First-principles data

We ran r2SCAN, harmonic on L12 TiNi3 [Pm-3m, cubic] (element: Ni) and found that its root-mean-square displacement of Ni along one axis at 298 K by r2SCAN is 0.064 Å.